First-principles data

PET-OMAD-S (machine-learned potential) gives Ta1 W7 (Im3̄m) an energy of mixing from W and Ta in the Im-3m structure of -37.15 meV/atom, a Poisson's ratio (Hill average) of 0.324, a longitudinal speed of sound in a polycrystal of 4.731 km/s, a transverse speed of sound in a polycrystal of 2.416 km/s and an elastic Debye temperature of 320.5 K. PET-OMAD-S (machine-learned potential) gives Ta7W (Im-3m) an energy of mixing from W and Ta in the Im-3m structure of -3.052 meV/atom, a Poisson's ratio (Hill average) of 0.437, a longitudinal speed of sound in a polycrystal of 3.561 km/s, a transverse speed of sound in a polycrystal of 1.194 km/s and an elastic Debye temperature of 156.2 K.